Task: estimate the DFT-r2SCAN result for VHfO₄ (space group No. 166) (at the lattice parameters of HfSnO₄).
Answer: average nearest-neighbor distance 2.167 Å and V-site bond length averaged over the 8 nearest neighbours 2.156 Å

Q: What does DFT-PBEsol give for TaN (space group No. 194) (at the lattice parameters of MoN)?
A: The average nearest-neighbor distance is 2.156 Å and the Ta-site bond length averaged over the 6 nearest neighbours is 2.156 Å.

Q: What does DFT-PBEsol give for gray tin (Sn) (under biaxial strain of +1% in the (001) plane, other dimensions fixed)?
A: The average nearest-neighbor distance is 2.843 Å, the minimum first-shell distance around Sn is 2.843 Å and the maximum first-shell bond length around tin is 2.843 Å.

Q: What does DFT-PBEsol give for Mn₄BaO₈ (space group No. 166) (at the lattice parameters of CaMn₄O₈)?
A: The average nearest-neighbor distance is 1.925 Å and the Ba-site bond length averaged over the 6 nearest neighbours is 2.438 Å.

Q: What does DFT-PBEsol give for CuHgBa₂O₄ (space group No. 123) (under biaxial strain of +2.4% in the (100) plane, other dimensions fixed)?
A: The average nearest-neighbor distance is 2.163 Å, the minimum first-shell distance around Hg is 2.002 Å and the maximum first-shell bond length around mercury is 2.002 Å.

Q: What does DFT-r2SCAN give for GeAs₂S₂Te₂ (space group No. 119) (at the lattice parameters of GeSb₂S₂Te₂)?
A: The average nearest-neighbor distance is 2.776 Å and the As-site bond length averaged over the 6 nearest neighbours is 2.847 Å.

Task: estimate the DFT-PBEsol result for RuIr (space group P4/mmm) (+2.25% biaxial strain in the (001) plane, other dimensions held).
Answer: average nearest-neighbor distance 2.717 Å, minimum first-shell distance around Ru 2.717 Å and maximum first-shell bond length around ruthenium 2.744 Å

Q: What does DFT-PBE give for a 2D slab of BiSbSe₃ (under an in-plane biaxial strain of +2%)?
A: The average nearest-neighbor distance is 2.878 Å, the geometric thickness (center to center of the outermost atoms) is 6.855 Å, the minimum first-shell distance around Se is 2.791 Å and the maximum first-shell bond length around selenium is 3.088 Å.

Q: What does DFT-PBEsol give for YAgSTe (space group No. 160) (at the lattice parameters of AgInSTe)?
A: The average nearest-neighbor distance is 2.746 Å and the Y-site bond length averaged over the 6 nearest neighbours is 2.850 Å.

Task: estimate the DFT-r2SCAN result for a 2D slab of GaSbTe₂Se.
Answer: average nearest-neighbor distance 2.818 Å, geometric thickness (center to center of the outermost atoms) 6.875 Å, cell parameter a 4.052 Å and Ga-site bond length averaged over the 6 nearest neighbours 2.800 Å

Task: estimate the DFT-PBEsol result for SiH₄ (space group No. 63) (at the lattice parameters of GeH₄).
Answer: average nearest-neighbor distance 1.071 Å and Si-site bond length averaged over the 3 nearest neighbours 2.204 Å

Task: estimate the DFT-PBE result for InGaAlP3 (space group Imm2) (+3% biaxial strain in the (001) plane, other dimensions held).
Answer: average nearest-neighbor distance 2.471 Å, minimum first-shell distance around Al 2.441 Å and maximum first-shell bond length around aluminum 2.449 Å